Simulation summary

the reaction cyclo[CCH2CHCHCCH2CHCH]* + O* → cyclo[CCH2CHCHCCHCHCH]* + OH* on Rh(100) by harmonic transition-state theory on RPBE//rev-vdW-DF2 (remark: a lower path, on which other bonds change too, may exist) → log10 of the forward rate constant in s⁻¹ (200 °C, per site at unit coverages) 2.6, log10 of the forward rate constant in s⁻¹ (300 °C, per site at unit coverages) 4.4, log10 of the forward rate constant in s⁻¹ (400 °C, per site at unit coverages) 5.7, log10 of the backward rate constant in s⁻¹ (300 °C, per site at unit coverages) 2.7
H loss from adsorbed HCOOH to give COOH* and H* on Ru(10-15) after preadsorption of 1.8 C5H5 per nm², 1.69 nm² cell by harmonic transition-state theory on rev-vdW-DF2 (remark: this method missed its lab check on clean surfaces' barriers; no saddle, as the path falls straight to the products) → log10 of the forward rate constant in s⁻¹ (200 °C) 13.0, log10 of the forward rate constant in s⁻¹ (300 °C) 13.1, log10 of the forward rate constant in s⁻¹ (400 °C) 13.1, log10 of the backward rate constant in s⁻¹ (300 °C, per site at unit coverages) 4.6